First-principles data

With r2SCAN, we obtain for tetragonal ZrHfSb [I4/mmm] an occupation n_5d per Hf atom of 3.1, a DOS-weighted average of E − E_F over occupied Hf 5d states of -2.19 eV, an occupation n_4d per Zr atom of 3.3, a DOS-weighted average of E − E_F over occupied Zr 4d states of -1.68 eV, an occupation n_5s per Sb atom of 1.4 and a DOS-weighted average of E − E_F over occupied Sb 5s states of -10.57 eV.